Simulation summary

Co3O4(100) [Fd-3m]/MgSiAs2(001) [I-42d] interface by r2SCAN+rVV10 with HSE06 band edges → valence band discontinuity ΔE_v (positive if higher in Co3O4) -1.08 eV, conduction band discontinuity ΔE_c (positive if higher in Co3O4) 0.36 eV
Ge(110) [Fd-3m]/SiGe(110) [F-43m] interface, coincidence cell 2 by r2SCAN+rVV10 with dielectric-dependent hybrid r2SCAN band edges (remark: this method missed its lab check) → valence band discontinuity ΔE_v (positive if higher in Ge) 0.36 eV, conduction band discontinuity ΔE_c (positive if higher in Ge) -0.04 eV
P3121 GeO2(10-11) on Pn-3m Ag2O(100) by r2SCAN+rVV10 with HSE06 band edges → valence band discontinuity ΔE_v (positive if higher in GeO2) -2.90 eV, conduction band discontinuity ΔE_c (positive if higher in GeO2) 1.50 eV
LiOH(001) [P4/nmm]/Ba2ZrS4(001) [I4/mmm] interface by r2SCAN+rVV10 with HSE06 band edges → valence band discontinuity ΔE_v (positive if higher in LiOH) -2.19 eV, conduction band discontinuity ΔE_c (positive if higher in LiOH) 2.63 eV
Ga4GeO8(20-1) [C2/m]/MgB4(100) [Pnma] interface by r2SCAN+rVV10 with HSE06 band edges → valence band discontinuity ΔE_v (positive if higher in Ga4GeO8) -5.82 eV, conduction band discontinuity ΔE_c (positive if higher in Ga4GeO8) -2.25 eV
Cs2PbCl6(110) [Fm-3m]/LaOCl(001) [P4/nmm] interface by r2SCAN+rVV10 with HSE06 band edges → valence band discontinuity ΔE_v (positive if higher in Cs2PbCl6) -0.80 eV, conduction band discontinuity ΔE_c (positive if higher in Cs2PbCl6) -3.98 eV
LiBr(110) [Fm-3m]/Ca3VN3(001) [Cmcm] interface by r2SCAN+rVV10 with HSE06 band edges → valence band discontinuity ΔE_v (positive if higher in LiBr) -2.93 eV, conduction band discontinuity ΔE_c (positive if higher in LiBr) 1.30 eV
Bi2Al4O9(001) [Pbam]/Bi2Se3O10(100) [C2/c] interface by r2SCAN+rVV10 with HSE06 band edges → valence band discontinuity ΔE_v (positive if higher in Bi2Al4O9) 0.95 eV
In4Te3(010) [Pnnm]/CdZnTe2(100) [P-4m2] [zincblende (110)] interface by r2SCAN+rVV10 with HSE06 band edges → valence band discontinuity ΔE_v (positive if higher in In4Te3) 0.44 eV, conduction band discontinuity ΔE_c (positive if higher in In4Te3) -0.62 eV
I41/amd TiO2(112) on Pna21 MgGeN2(010) by r2SCAN+rVV10 with HSE06 band edges → valence band discontinuity ΔE_v (positive if higher in TiO2) -0.60 eV, conduction band discontinuity ΔE_c (positive if higher in TiO2) -1.17 eV
RbTbSe2(0001) [R-3m]/Se(10-10) [P3121] interface by r2SCAN+rVV10 with HSE06 band edges (remark: 4f levels left out) → valence band discontinuity ΔE_v (positive if higher in RbTbSe2) 1.44 eV, conduction band discontinuity ΔE_c (positive if higher in RbTbSe2) 2.41 eV
Ba3V2O8(0001) [R-3m]/BaNiO3(10-10) [P63/mmc] interface by r2SCAN+rVV10 with HSE06 band edges → valence band discontinuity ΔE_v (positive if higher in Ba3V2O8) -0.20 eV, conduction band discontinuity ΔE_c (positive if higher in Ba3V2O8) 1.95 eV
P21/m ZrS3(001) on Pbca HfO2(011) by r2SCAN+rVV10 with HSE06 band edges → valence band discontinuity ΔE_v (positive if higher in ZrS3) 0.32 eV, conduction band discontinuity ΔE_c (positive if higher in ZrS3) -3.72 eV
Ta2O5(100) [C2/c]/BiAlO3(11-20) [R3c] interface by r2SCAN+rVV10 with HSE06 band edges → valence band discontinuity ΔE_v (positive if higher in Ta2O5) -0.52 eV
AgGaSe2(110) [I-42d]/CdSiAs2(110) [I-42d] interface by hybrid DFT (HSE06) (remark: not checked against measurements) → valence band discontinuity ΔE_v (positive if higher in AgGaSe2) -0.47 eV, conduction band discontinuity ΔE_c (positive if higher in AgGaSe2) -0.54 eV
GeTe(111) [Fm-3m]/SbI3(0001) [R-3] interface by r2SCAN+rVV10 with HSE06 band edges → valence band discontinuity ΔE_v (positive if higher in GeTe) 1.97 eV, conduction band discontinuity ΔE_c (positive if higher in GeTe) 0.06 eV
RuP2(101) [Pnnm]/Mg2SiO4(101) [Pnma] interface by r2SCAN+rVV10 with HSE06 band edges → valence band discontinuity ΔE_v (positive if higher in RuP2) 2.57 eV, conduction band discontinuity ΔE_c (positive if higher in RuP2) -3.16 eV
SrTiO3(110) [Pm-3m]/AgInO2(01-12) [R-3m] interface by r2SCAN+rVV10 with HSE06 band edges → valence band discontinuity ΔE_v (positive if higher in SrTiO3) -0.88 eV, conduction band discontinuity ΔE_c (positive if higher in SrTiO3) 0.84 eV
KN3(100) [I4/mcm]/SrZn2P2(0001) [P-3m1] interface by r2SCAN+rVV10 with HSE06 band edges → valence band discontinuity ΔE_v (positive if higher in KN3) -2.66 eV, conduction band discontinuity ΔE_c (positive if higher in KN3) 1.41 eV
Ba3MgNb2O9(0001) [P-3m1]/Ta2O5(100) [C2/c] interface by r2SCAN+rVV10 with HSE06 band edges → valence band discontinuity ΔE_v (positive if higher in Ba3MgNb2O9) 1.66 eV, conduction band discontinuity ΔE_c (positive if higher in Ba3MgNb2O9) 1.23 eV
KNdTe2(10-11) [R-3m]/CdSe(10-10) [P63mc] interface by r2SCAN+rVV10 with HSE06 band edges (remark: 4f levels left out) → valence band discontinuity ΔE_v (positive if higher in KNdTe2) 0.65 eV, conduction band discontinuity ΔE_c (positive if higher in KNdTe2) 0.78 eV
InGaN2(010) [Pmc21] [wurtzite (10-10)]/Ba3P2O8(0001) [R-3m] interface by r2SCAN+rVV10 with HSE06 band edges → valence band discontinuity ΔE_v (positive if higher in InGaN2) 1.68 eV, conduction band discontinuity ΔE_c (positive if higher in InGaN2) -3.79 eV
P-4m2 CdZnTe2(100) [zincblende (110)] on I-42d AgAlTe2(110), fit 4 by r2SCAN+rVV10 (remark: this method missed its lab check) → valence band discontinuity ΔE_v (positive if higher in CdZnTe2) 0.05 eV, conduction band discontinuity ΔE_c (positive if higher in CdZnTe2) -0.41 eV
CuBS2(101) [I-42d]/Ga2O3(01-12) [R-3c] interface by r2SCAN+rVV10 with HSE06 band edges → valence band discontinuity ΔE_v (positive if higher in CuBS2) 2.38 eV, conduction band discontinuity ΔE_c (positive if higher in CuBS2) 0.48 eV
InSb(110) [F-43m]/AgInTe2(110) [I-42d] interface by hybrid DFT (HSE06) (remark: not checked against measurements) → valence band discontinuity ΔE_v (positive if higher in InSb) 0.44 eV, conduction band discontinuity ΔE_c (positive if higher in InSb) -0.27 eV
CaB2O4(101) [Pbcn]/CdSe(100) [F-43m] interface by r2SCAN+rVV10 with HSE06 band edges → valence band discontinuity ΔE_v (positive if higher in CaB2O4) -2.95 eV, conduction band discontinuity ΔE_c (positive if higher in CaB2O4) 2.88 eV
SnO(001) [P4/nmm]/CaMnO3(010) [Pnma] interface by r2SCAN+rVV10 with HSE06 band edges → valence band discontinuity ΔE_v (positive if higher in SnO) 1.56 eV, conduction band discontinuity ΔE_c (positive if higher in SnO) -0.11 eV
ZnSe(110) [F-43m]/ZnSnP2(110) [I-42d] interface by hybrid DFT (HSE06) (remark: not checked against measurements) → valence band discontinuity ΔE_v (positive if higher in ZnSe) -0.58 eV, conduction band discontinuity ΔE_c (positive if higher in ZnSe) 0.04 eV
Y2SiO5(10-1) [C2/c]/CuRhO2(10-14) [R-3m] interface by r2SCAN+rVV10 with HSE06 band edges → valence band discontinuity ΔE_v (positive if higher in Y2SiO5) -2.19 eV, conduction band discontinuity ΔE_c (positive if higher in Y2SiO5) 2.08 eV
Fm-3m CaO(100) on Pm-3m TlCl(100) by r2SCAN+rVV10 with HSE06 band edges → valence band discontinuity ΔE_v (positive if higher in CaO) -0.25 eV, conduction band discontinuity ΔE_c (positive if higher in CaO) 2.80 eV
SrTa4O11(10-12) [P6322]/LaLuO3(001) [Pnma] interface by r2SCAN+rVV10 with HSE06 band edges → valence band discontinuity ΔE_v (positive if higher in SrTa4O11) -0.10 eV, conduction band discontinuity ΔE_c (positive if higher in SrTa4O11) -1.74 eV
AgAlS2(101) [I-42d]/Sr2In2O5(100) [Ima2] interface by r2SCAN+rVV10 with HSE06 band edges → valence band discontinuity ΔE_v (positive if higher in AgAlS2) -0.52 eV, conduction band discontinuity ΔE_c (positive if higher in AgAlS2) 0.38 eV